Calculated properties

CoGe2La2Ru [P-4m2] was studied in r2SCAN, where its germanium electric field gradient (Vzz) equals -1.45 ×10²¹ V/m², its ηQ(Ge) equals 0.94, its magnitude of e²qQ/h at the Ge site equals 6.86 MHz and its maximum germanium nuclear quadrupole resonance (NQR) frequency equals 1.06 MHz.